Computed values

Compound & Space group & System & Theory & Remark & Result & observed \\
\hline
ThO2 & Fm-3m & -2% biaxial strain in the (001) plane & r²SCAN & - & density 10.26 g/cm³; mean nearest-neighbour (NN) spacing 2.404 angstrom; min. Th–1NN distance 2.404 angstrom; longest Th–X distance (X = first-shell neighbor) 2.404 angstrom; strain component in the direction normal to (001) 1.290 % & unstrained ThO2 (cubic, Fm-3m): density 10010 kg/m³ \\
GaCrS$_{2}$I$_{2}$ & - & sheet & r²SCAN & - & maximum site-projected spin moment 3.009 μB & - \\
Sn2S3Se & P3m1 & -3% biaxial strain in the (11-20) plane & PBE+D3(BJ) & - & strain energy per atom 11.11 meV atom⁻¹; avg. in-plane stress (+ = tension) -2.629 GPa & - \\
RuNiGe4 & R-3m & - & GGA-PBEsol & - & atomic volume 16 Å³ per atom & - \\
tetragonal Hf$_{5}$C$_{2}$N$_{3}$ & I4/mmm, #139 & +1.2% axial strain in the [001] direction & LDA & - & density of states N(E) averaged over approximately E$_{F}$ ± 0.2 eV 0.235 states/eV per atom & - \\
monoclinic indium gallium phosphide InGa$_{5}$P$_{6}$ & Cm, #8 & - & GGA-PBE & - & formation enthalpy -0.4 eV per atom & - \\
trigonal hafnium zirconium selenide HfZr$_{3}$Se$_{8}$ & P$\bar{3}$m1, #164 & +0.8% (0001) biaxial strain & PBE+D3(BJ) & - & atomic volume 25 Å³ per atom & - \\
rhombohedral HgZnSeTe & R3m, #160 & - & PET-OMat-S (machine-learned potential) & - & C44 15.59 GPa & - \\
CsRbClI & P4mm & -3.6% biaxial strain in the (001) plane & r²SCAN & doubtful & hole conductivity effective mass (directional harmonic mean) 1.218 m_0 & - \\
orthorhombic lithium strontium manganese phosphide Li$_{2}$Sr$_{4}$Mn$_{3}$P$_{6}$ & Cmcm, #63 & - & GGA-PBE & - & atomic volume 21 Å³ per atom & - \\
tetragonal barium lead hafnium oxide Ba$_{2}$PbHf$_{3}$O$_{9}$ & P4/mmm, #123 & - & SevenNet-0 (machine-learned potential) & - & K$_{0}$ 164 GPa & - \\
zirconium(IV) selenide (ZrSe$_{2}$) & - & sheet & HSE & - & calculated band gap E$_{g}$ 1.2 eV & - \\
AuGaS2 & P3m1 & - & PET-MAD-S 1.6 (machine-learned potential) & - & atomic volume 21 Å³ per atom & - \\
GeSi2N4 & Pm & -1.6% uniaxial strain along [001] & SevenNet-0+D3(BJ) (machine-learned potential) & - & atomic volume 11 Å³ per atom & - \\
Sb2Se3 & Pnma & +2% biaxial strain in the (100) plane & PBE+D3(BJ) & - & longest Sb–X distance (X = first-shell neighbor) 3.183 angstrom; strain component in the direction normal to (100) -1.665 % & - \\
germanium monoselenide (GeSe) & - & sheet, under an in-plane biaxial strain of +0.8% & GGA-PBEsol & - & hole conductivity effective mass (directional harmonic mean) 0.145 m_0; strain energy per atom 0.961 meV atom⁻¹; mean normal membrane stress (tension positive) 0.542 N/m & - \\
cubic trisodium antimonate (Na$_{3}$SbO$_{4}$) & P$\bar{4}$3n, #218 & under biaxial strain of +2% in the (111) plane, other dimensions fixed & PW91 & - & calculated direct band gap 2.137 eV & - \\
tetragonal tin cadmium sulfide SnCdS$_{2}$ & P4/mmm, #123 & - & GGA-PBEsol & - & formation enthalpy -0.5 eV per atom & - \\
orthorhombic TiPbO$_{2}$S & Pmm2, #25 & - & LDA & doubtful: it includes the strain energy of another functional's geometry & formation enthalpy -2.0 eV per atom & - \\
hexagonal Mg-Al-Ga compound Mg$_{14}$AlGa & P$\bar{6}$m2, #187 & - & GGA-PBE & - & atomic volume 22 Å³ per atom & - \\
trigonal palladium thiophosphate (Pd$_{3}$P$_{2}$S$_{8}$) & P$\bar{3}$m1, #164 & -3% axial strain in the [1$\bar{1}$00] direction & HSE06@PBE & - & calculated direct band gap 2.688 eV & - \\
Ag2GaVTe4 & I-4 & +1% uniaxial strain along [001] & LDA & - & average transverse strain -0.425 % & - \\
cubic rubidium lead tribromide & Pm$\bar{3}$m, #221 & at a pressure of 4 GPa & GGA-PBE & - & hole conductivity effective mass (directional harmonic mean) 0.096 m_0 & - \\
monoclinic Co-Cu compound CoCu & C2/m, #12 & +1.6% axial strain in the [100] direction & PET-OMat-S (machine-learned potential) & - & strain energy per atom 1.413 meV atom⁻¹; uniaxial stress σ (positive in tension) 2.471 GPa & - \\
perovskite barium tin oxide & - & - & GW (G0W0 from PBEsol) & - & calculated direct band gap 1.925 eV & smallest direct gap 3.5 eV (cubic perovskite, approximate) \\
rhombohedral scandium indium nitride ScInN$_{2}$ & R$\bar{3}$m, #166 & -2% (10$\bar{1}$0) biaxial strain & GGA-PBE & - & strain component in the direction normal to (10$\bar{1}$0) 1.208 % & - \\
orthorhombic AlIn$_{3}$P$_{2}$As$_{2}$ & Pmm2, #25 & -1.5% (001) biaxial strain & GGA-PBE & - & atomic volume 26 Å³ per atom & - \\
rhombohedral W-Mo compound W$_{4}$Mo & R$\bar{3}$m, #166 & +1% (0001) biaxial strain & EAM (force field) & - & lowest Γ-point phonon frequency excluding acoustic modes (imaginary reported as negative) 144.8 cm⁻¹ & - \\
trigonal WTaCO & P3m1, #156 & - & GGA-PBE & - & formation enthalpy -0.5 eV per atom & - \\
tetragonal NaBrF & I4/mmm, #139 & - & LDA & - & lowest Γ-point phonon frequency excluding acoustic modes (imaginary reported as negative) 54.05 cm⁻¹ & - \\
trigonal tin germanide SnGe$_{11}$ & P3m1, #156 & - & GGA-PBE & - & formation enthalpy 0.0 eV per atom & - \\
rhombohedral CrHf$_{4}$CN$_{4}$ & R3m, #160 & - & SevenNet-l3i5 (machine-learned potential) & - & K$_{0}$ 233 GPa & - \\